Calculated properties

SOGGA gives a ScAgTe2(11-20) slab (P-3m1, no. 164) (10.4 Å film) an electron affinity (EA) of 4.37 eV.